DFT results

cerium bismuth chloride (CeBiCl6) [C2/m, #12]
functional: r2SCAN+rVV10
electron mass (along [10−1]): 1.5 m_e
electron mass (along [101]): 16 m_e